{"compound": "clean monoclinic HfO2(001) slab", "system": "surface Hf atom (bonded to 5 O, and to O of the adsorbate; 0.8 Å below the adsorbate-free surface's top heavy atom) beside intact adsorbed H2O, coverage = 0.95/nm2", "method": "r2SCAN+rVV10", "remark": "the surface is metastable, as it has a lower form; at best metastable, as a reacted form is lower", "shortest bond length Hf-O [Å]": 1.99, "longest bond length Hf-O [Å]": 2.32, "bond length Hf-O (to the adsorbate) [Å]": 2.30}